Computed values

Crystal  Symmetry  System  Theory  Bader charge of Hf (ground state) [e]  Change in the Bader charge of Hf (from the perfect crystal) [e]
monoclinic HfO<sub>2</sub>  P2<sub>1</sub>/c, no. 14  N incorporated on the O sublattice complexed with Ba incorporated on the Hf sublattice, charge -1, on the O site with 3 Hf at 2.04 to 2.14 Å, atom: Hf with 6 O at 1.99 to 2.79 Å and 1 N at 2.06 Å, 2.1 Å from the defect  r2SCAN meta-GGA  2.55  -0.10